Computed values

Within HSE06 on r2SCAN geometries, Ru migration by the vacancy mechanism in NbN [P-6m2] (on N's site, paired with a vacancy of N) (remark: not checked against measurements; a lower path may be missing; a hybrid on so coarse a k-mesh is unreliable in a metal; activation energies built on it missed their lab check) is found to have a barrier to migration parallel to the (001) plane of 3.80 eV.